{"formula": "Al₂Lu", "sg": "Fd3̄m, no. 227", "case": "0.2 at.% excess Lu", "xc": "r2SCAN + dilute-defect thermodynamics", "remark": "this method missed its lab check on diffusion in compounds; a lower path may exist", "effective activation energy for diffusion via the Lu interstitial at 300 °C (formation + migration) [eV]": 5.29}